DFT results

We ran r²SCAN on N_O in a-InGaZnO4 (oxygen site, original nearest neighbors: Zn 1.96 Å, In 2.03 Å, In 2.08 Å) (remark: a learned potential made the glass; not checked against measurements, and a related check on crystals missed; one site in one model; in a larger cell the conduction band may take its electrons) and found that its O vacancy filling energy relative to ½N2 (q = 0 empty, q = -1 filled, E_F at the CBM, negative if exothermic) is 1.21 eV and its O vacancy filling energy relative to ½N2 (q = +2 empty, q = -1 filled, E_F at the CBM, negative if exothermic) is 1.36 eV.